Simulation summary

We ran r²SCAN ΔSCF on r²SCAN+rVV10 geometries on a C atom (in C3H9NOZr; bonded to 3 H and C) of the adsorbed product of the step (O)2Zr(NEtMe)2* + H2O → (O)2Zr(NEtMe)(OH)* + HNEtMe (earlier: Zr(NEtMe)4 binds at O-H and loses NEtMe as HNEtMe, then the grafted group loses NEtMe as HNEtMe to another O-H) on hydroxylated m-ZrO2(-111) slab with 4.5 bridge-bonded OH per nm² of surface (surface coverage 0.75 nm⁻²) (remark: not checked against measurements; the product may have lower forms) and found that its core-level C 1s binding-energy shift (relative to C bonded to 3 H and C in gaseous Zr(NEtMe)4) is -0.60 eV, its initial-state part of the C 1s shift (relative to C bonded to 3 H and C in gaseous Zr(NEtMe)4) is 0.23 eV and its final-state (screening) part of the C 1s shift (relative to C bonded to 3 H and C in gaseous Zr(NEtMe)4) is -0.83 eV.

We ran HSE06 ΔSCF on r²SCAN geometries on C replacing O paired with the Li interstitial in m-HfO2 (charge +1, on the O site with 4 Hf at 2.14 to 2.25 Å, atom: C with 1 O at 1.63 Å, 4 Hf at 2.13 to 2.33 Å and 1 Li at 2.26 Å, part of the defect) (remark: such values missed their lab check) and found that its core-level C 1s binding-energy shift (relative to interstitial C at charge +4) is -9.09 eV.

We ran PBEsol ΔSCF on r²SCAN+rVV10 geometries on a C atom (in C9H17N2O3Ti; bonded to H and 2 C; C-C 1.34 to 1.49 Å) of the adsorbed product of the step O-Ti(C5H5)(NMe2)2* + O3 → O-Ti(NMe2)2(C5H5O3)* (earlier: TiCp(NMe2)3 binds at O-H and loses NMe2 as HNMe2) on α-cristobalite SiO2(101) with 4.9 Q³ silanols/nm² (surface coverage 0.61 nm⁻²) (remark: not checked against measurements; the product may have lower forms) and found that its core-level C 1s binding-energy shift (relative to C bonded to H, 2 C and Ti in gaseous TiCp(NMe2)3) is -0.09 eV.